Computed values

compound; system; functional; remark; result
an O vacancy with added 2 H near the interface of amorphous HfO2 on amorphous InGaZn4O7; 1.8 Å into the amorphous HfO2 from interface 1; r2SCAN; "one site in one model; one charge is only metastable; the passivant doesn't stay bonded at the defect; the same calculation in HSE06 missed its lab check"; transition level above valence band of amorphous InGaZn4O7 (+4/+2) 2.13 eV
gas-phase reaction BH2(NHMe) → BH + MeNH2; -; ωB97M-V//PBE0-D3(BJ); not checked against measurements; "reaction enthalpy at 298 K 506.7 kJ/mol; Gibbs energy of reaction at 298 K and 1 bar 464 kJ/mol; Gibbs energy of reaction at 500 K and 1 bar 434 kJ/mol; Gibbs energy of reaction at 700 K and 1 bar 404 kJ/mol"
amorphous TiO2 with 4.1 OH per nm²; "reaction O-H* + TiCl4 → O-TiCl3* + HCl at a full inhibitor layer of bis(dimethylamino)dimethylsilane (bound by SiMe2(NMe2)2 + H* → SiC4H12N* + C2H7N; 2.0 per nm²), 1.46 nm² cell"; HSE06-D3(BJ)//r²SCAN+rVV10; "not checked against measurements; from a constrained structure, not a true saddle; one patch of a glass that a learned potential made; the products lie above the transition state"; "transition-state energy (relative to the separated reactants) -0.40 eV; shift of the transition-state energy by the inhibitor (inhibited less uninhibited surface, each at its best site) 0.90 eV"
an NbOI2-type monolayer of NbOBr2; at -2% strain along the metal-oxygen chain axis with the other axis held, relaxed from a polar start; r2SCAN; "not checked against measurements; it has no polar well"; "valence band maximum relative to the vacuum above -5.988 eV; conduction band minimum relative to the vacuum above -4.990 eV"